Q: What does HISS give for a Zn vacancy near the interface of amorphous HfO2 on amorphous InGaZn4O7 (2.2 Å into the amorphous InGaZn4O7 from interface 1) (remark: one site in one model; shallow levels aren't counted; the defect moves or rebonds away from this site; includes a wider rearrangement of the stack)?
A: The stable charge state at the a-InGaZn₄O₇ VBM is 2 e and the q at EF = E_CBM of amorphous InGaZn₄O₇ is -2 e.